Computed values

Formula	Symmetry	System	Functional	Remark	Result
B2NP	P3m1	-	GW (G₀W₀@PBEsol)	-	calculated energy gap 1.21 eV
Mn2CoNi	P4/mmm	-	MACE-MPA-0 (machine-learned potential)	without LO-TO splitting	ω_max(Γ) 264 cm-1
NbSiC2 (11-20)	R3m	d_slab = 4.8 Å	r2SCAN	-	mean density of states in a window of roughly ±0.2 eV centred on EF 0.233 states/eV per atom
HfZr2Ni3Al3	Amm2	-	PET-OMat-S (machine-learned potential)	-	B0 132 GPa